1. Ba₂ZnN₂ [I4/mmm], neutral interstitial barium (Baᵢ), 25-atom supercell: PBE0 calculated largest gap near EF 1.098 eV, calculated E_LUMO − E_HOMO 0.000 eV
2. Rb₂HgC₄N₄ [I4₁/amd], neutral oxygen at an interstitial site (Oᵢ), 44-atom supercell: r2SCAN+rVV10 total spin moment ms of the cell 2 μ_B, largest local spin magnetic moment μ_spin 1.720 μ_B
3. Ti₃Ga₂O [P4₁32]: OFR2 (remark: doubtful: it includes the strain energy of another functional's geometry) heat of formation -1.29 eV per atom
4. CoZnSb [F-43m], P substituting for Sb, 1 in 8: LDA density of states within about 0.4 eV of the Fermi energy 0.743 states/eV per atom
5. MoZr₂N₃ [P2₁/m]: MACE-MPA-0 (machine-learned potential) average volume per atom 11.7 Å^3/atom
6. InAlAsSb [Pmn2₁], neutral arsenic vacancy (VAs), 32-atom supercell, elemental reference states: r2SCAN+D4 (remark: doubtful: it includes the strain energy of another functional's geometry) energy of formation 3.26 eV
7. Ag4CuIn [P3m1], (11-20) surface, 7.3 Å film: PBEsol surface energy per unit area 0.85 J/m^2
8. Sc₂RhGa₃ [P6₃/mmc], (101̄0) facet, 4.5 Å slab: optB88-vdW density of states within about 0.2 eV of the Fermi energy 0.937 states/eV per atom
9. CaSbF₆ [R3̄]: HSE06 calculated band gap 0.00 eV
10. MgZn₂HgSTe₃ [Amm2]: HSE06 harmonic mean of the directional hole effective masses 0.244 m_e, mixing energy relative to MgZn₃STe₃ and MgHg₃STe₃ in the Amm2 structure -11.86 meV/atom
11. HfNbZn₂ [P4/mmm], titanium incorporated on the hafnium sublattice (TiHf), 1 of 8 replaced: PET-OMat-S (machine-learned potential) ΔE_sub -0.02 eV
12. pseudobrookite-type FeTi₂O₅, (001) facet, 10.0 Å slab: PET-OMat-S (machine-learned potential) surface energy per unit area 0.97 J/m^2
13. YRhGe [Pnma], neutral Ge-on-Rh antisite, 24-atom cell, from the pure elements: r2SCAN+D3(BJ) energy of formation 1.57 eV
14. TaNi₂Al₅ [I4/mmm], (100) facet, 7.9 Å slab: r2SCAN surface energy per unit area 1.88 J/m^2
15. TaP [I4₁md], neutral interstitial tantalum (Taᵢ), 36-atom supercell: PBEsol calculated E_LUMO − E_HOMO 0.000 eV
16. L12 TiPd₃, lithium incorporated on the palladium sublattice (LiPd), 1 of 24 replaced: r2SCAN+SOC ΔE_sub 1.03 eV